Compound  Symmetry  System  Method  Remark  Result
Ga2SbP  I-42d, tetragonal  (101) facet, top layer a half layer of Ga, then Sb  r2SCAN  -  unoccupied surface-state position below the conduction band edge 0.59 eV; isotropic surface stress f (tensile positive) 1.3 N/m
Sb3O4F  P21/c, monoclinic  O vacancy (V_O), 4e site (0.38, 0.17, 0.53)  HSE06  further charges may be stable  (0/2+) charge transition level above the VBM 1.84 eV; (0/2+) charge transition level below the CBM 2.15 eV; (2−/0) charge transition level above the VBM 3.16 eV; (2−/0) charge transition level below the CBM 0.82 eV
Ge3O4  P42/mbc, tetragonal  -  r²SCAN with HSE06 band edges  -  p-type pinning level above the valence band edge 0.33 eV; n-type pinning energy below the conduction band minimum 1.20 eV
ZnInAlO4  Cmcm  (010) surface, ending in 2 O over Zn, from the bulk band edges  HSE06  -  ionisation energy 8.71 eV
Sn0.128W0.872S2  R3m, rhombohedral  random substitutional alloy  r²SCAN+rVV10  The semilocal gap was 0.05 eV narrower at other k-points than at the end members' valleys, so the gap is too wide by about that  mean atomic volume 18.8 Å^3/atom
bismuth germanate  I-43d, cubic  O vacancy (V_O)  r²SCAN with HSE06 band edges  further charges may be stable  emission bandwidth at 300 K for electron capture by a center of charge +2 0.73 eV
Fe2.25V0.75Se4  C2/m, monoclinic  random substitutional alloy  r2SCAN  -  alloy mixing energy E_mix 21.2 meV atom⁻¹; interaction parameter Ω 0.264 eV per shared site; crystallographic density Dx 5.90 g/cc; relative excess volume V^E/V_Vegard -5.0 %
Cr4InAgSe8  F-43m, cubic  (110) facet, top layer Cr, then 2 Se, from the bulk band edges  r2SCAN  -  ionisation energy 5.38 eV